Computed values

Crystal & Case & Functional & Remark & Core-level Mo 3d5/2 binding energy (from the Fermi level, calibrated to one measured line) [eV] & Core-level Mo 3d5/2 binding-energy shift (relative to the substrate's own line) [eV] \\
\hline
bare Mo(110) & surface Mo atom (bonded to 10 Mo, and to 3 C of the adsorbate; level with the adsorbate-free surface's top heavy atom) beside intact adsorbed aniline, coverage 0.89 per nm² & RPBE ΔSCF on r2SCAN+rVV10 geometries & its lab check passed, but had no case like this & 227.73 & -0.16 \\